formula & symmetry & system & method & remark & result & experiment \\
\hline
Co2Pd5Ni5 & C2/m & - & EAM (force field) & without LO-TO splitting & highest Γ-point phonon frequency 260 cm⁻¹ & - \\
TiHf2VO8 & #21 & (100)-plane biaxial strain: -2% & DFT-r2SCAN & - & spin polarization around the Fermi energy 98.33 %; maximum spin magnetic moment on a single atom 0.870 μ_B; mean in-plane normal stress in the tension-positive convention -3.567 GPa & - \\
Rh4Zn3P & #139 & - & DFT-PBEsol & - & C33 289.3 GPa; C44 58.06 GPa; polycrystalline Poisson's ratio ν (Hill average) 0.351; polycrystalline P-wave velocity 5.462 km s⁻¹; speed of sound (shear waves, polycrystal) 2.619 km s⁻¹; Debye temperature from elastic constants 374.3 K & - \\
CrFCl2 & Immm & -1% biaxial strain in the (001) plane & DD-r2SCANH & - & net spin moment 0.8 Bohr magnetons per atom & - \\
ordered Ba0.5Sr0.5LiSF & #99 & - & vdW-DF2 & - & minimum optical phonon frequency ω_min at the Γ point (imaginary modes negative) 85.01 cm⁻¹ & - \\
Ni5CdP & P4/mmm & on the lattice of Ni5InP & DFT-PBEsol & - & compression modulus 185 GPa & - \\
NbFe3 & #221 & - & MACE-MPA-0 (machine-learned potential) & - & volume per atom 13 Å³/atom & - \\
LuMn2B6 & #71 & - & DFT-r2SCAN & - & net spin moment 0.4 Bohr magnetons per atom & - \\
ordered cubic perovskite PIN & - & - & DFT-r2SCAN & - & volume per atom 14 Å³/atom & - \\
Ti2SnPtS8 & #156 & (0001)-plane biaxial strain: -1.6% & evGW0@r2SCAN & - & calculated lowest direct band-gap energy E_dir 1.690 eV & - \\
Ti3Si5C8 & #156 & - & DFT-r2SCAN & - & directional harmonic mean hole mass ⟨1/m_h*⟩⁻¹ 0.589 mₑ & - \\
Cu2ZnSiSe4 & Pmn21 & +2% biaxial strain in the (010) plane & DFT-PBEsol & - & calculated lowest direct band-gap energy E_dir 0.365 eV & unstrained Cu2ZnSiSe4 (wurtz-stannite, Pmn21): smallest direct gap 2.35 eV (300 K) \\
SrV2MoO8 & #12 & (010)-plane biaxial strain: -2.25% & PBEsol+U & - & calculated bandgap energy 0.0 eV & - \\
rosiaite-type lead metaantimonate & - & at 2.5 GPa & HSE06@PBE & - & calculated lowest direct band-gap energy E_dir 3.591 eV & - \\
Ca2MnI6 & #162 & - & r2SCAN+rVV10 & - & minimum optical phonon frequency ω_min at the Γ point (imaginary modes negative) 28.25 cm⁻¹ & - \\
BaPdZn3 & Pm-3m & - & DFT-r2SCAN & - & ρ_calc 6.243 g/cm^3; average nearest-neighbor distance 2.648 Å; cell length a 4.891 Å; mean distance between the palladium site and the 6 closest atoms 2.446 Å & - \\
Cd3MgS2Te2 & Pmm2 & +0.8% biaxial strain in the (100) plane & BLYP+D3 & - & directional harmonic mean hole mass ⟨1/m_h*⟩⁻¹ 0.284 mₑ; E_strained − E_unstrained 0.806 meV/atom; mean in-plane normal stress in the tension-positive convention 0.558 GPa & - \\
Hf2S2SeTe & P21/m & on the lattice of Pt2S2SeTe & DFT (LDA) & - & electronic DOS in a window of about ±0.4 eV centered on the Fermi energy 0.402 states/eV per atom & - \\
ordered Cd0.25Zn0.75Se0.5Te0.5 & #160 & - & r2SCAN+rVV10 & - & directional harmonic mean hole mass ⟨1/m_h*⟩⁻¹ 0.250 mₑ & - \\
GaInAl2N4 & C2/m & on the lattice of ScInAl2N4 & DFT-r2SCAN & - & average nearest-neighbor distance 2.079 Å; mean distance between the gallium site and the 6 closest atoms 2.190 Å & - \\
ordered In0.375Ga0.625Se0.625S0.375 & #156 & (0001)-plane biaxial strain: +1.5% & PET-OMat-S+D3(BJ) (machine-learned potential) & - & volume per atom 26 Å³/atom & - \\
PtLi8 & #139 & (001)-plane biaxial strain: -3.6% & DFT-r2SCAN & - & electronic DOS in a window of about ±0.2 eV centered on the Fermi energy 0.365 states/eV per atom & - \\
Al2Ni & Pnma & - & DFT-r2SCAN & - & electronic DOS in a window of about ±0.4 eV centered on the Fermi energy 0.232 states/eV per atom & - \\
ordered In0.25Al0.75P0.75Sb0.25 & #25 & - & PET-MAD-S 1.6 (machine-learned potential) & without LO-TO splitting & highest Γ-point phonon frequency 424 cm⁻¹ & - \\